Computed values

According to r²SCAN+rVV10, the reaction Ti-O + NH3 → Ti-NH2 + H-O of one molecule with one Ti-O bond in amorphous SrTiO3 (at one 1.98 Å bond picked for a low transition state and for a low product, with the attacked Ti bonded to 5 O, and the leaving O to 3 Ti and 1 Sr at angles of 96°, 107° and 156° to the bond, with the molecule beside it, before it reacts) (remark: a learned potential made the glass; other bonds change too) has a leaving-group distance d(Ti–O_lg) at the attacked Ti of 2.00 Å, a separation between the Ti under attack and the incoming molecule's N of 2.67 Å, a distance between the N of the molecule and the transferred H of 1.05 Å and a leaving O–transferred H separation of 1.64 Å.